Calculated properties

r²SCAN+rVV10+SOC gives monoclinic C₇H₅IO₂ (P2₁, #4) (at 4.5 GPa) (remark: doubtful) a CBM effective mass of 1.76 m₀.
SOGGA11 gives trigonal Hg₂Pb₂SSe₃ (P3m1, #156) a CBM effective mass of 0.20 m₀.
r²SCAN predicts that rhombohedral HfTiNi₂Si₂ (R3m, #160) (-1% biaxial strain in the (0001) plane) has a CBM effective mass of 0.78 m₀.
HSE06+D3(BJ) gives triclinic C₈H₂₂N₂O₂₀ (P1̄, #2) (at 1.5 GPa) (remark: doubtful: the cell's symmetry or starting geometry may have kept it from a lower structure) a CBM effective mass of 7.10 m₀.
HSE06 gives monoclinic Sc₄TeSe₅ (C2, #5) (remark: doubtful) a CBM effective mass of 1.08 m₀.
HLE16 gives rhombohedral Ti₃Si₄C₇ (R3m, #160) (+1.6% biaxial strain in the (0001) plane) (remark: doubtful) a CBM effective mass of 1.00 m₀.
PBEsol gives trigonal CaTiN₂ (P3m1, #156) a CBM effective mass of 2.13 m₀.
r²SCAN predicts that KLuO2 (P63/mmc) has a CBM effective mass of 0.42 m₀.
r²SCAN+rVV10 predicts that orthorhombic C₂H₆Cl₅TaTe (Cmc2₁, #36) (remark: doubtful) has a CBM effective mass of 4.91 m₀.
PBEsol predicts that RbKH2S2O6 (P1) (+1.5% uniaxial strain along [001]) has a CBM effective mass of 1.41 m₀.
r²SCAN+rVV10 predicts that PbCO3 (Pmmn) (remark: doubtful) has a CBM effective mass of 2.71 m₀.
N12 gives rhombohedral CdZn₃S₃Te (R3m, #160) a CBM effective mass of 0.17 m₀.